ordered Ba0.5Sr0.5PdAl2 (Amm2); PET-OMAD-S (machine-learned potential); compression modulus 55 GPa